r2SCAN+rVV10 gives IGO glass (In:Ga = 94:6) (remark: a learned potential made the glass) a density ρ of 6.721 g/cm3, an E-modulus of 101.470 GPa, a mean cationic coordination number ⟨CN⟩ of 5.462, an average bond length d_avg of 2.141 angstrom and an energy of formation of -1.776 eV per atom.
r2SCAN+rVV10 predicts that germanium-arsenic-selenium glass (21 at.% Ge, 48 at.% As and 31 at.% Se) (remark: a learned potential made the glass) has a density ρ of 4.628 g/cm3, an E-modulus of 26.297 GPa, an average atomic coordination of 2.887, an average bond length d_avg of 2.450 angstrom and an energy of formation of -0.018 eV per atom.
r2SCAN+rVV10 predicts that amorphous Ta48Hf26Al15Nb11 oxide (remark: a learned potential made the glass) has a density ρ of 7.04 g/cm3.
r2SCAN+rVV10 predicts that silicon-arsenic-tellurium-sulfur glass (26 at.% Si, 14 at.% As, 48 at.% Te and 12 at.% S) (remark: a learned potential made the glass) has a density ρ of 4.10 g/cm3.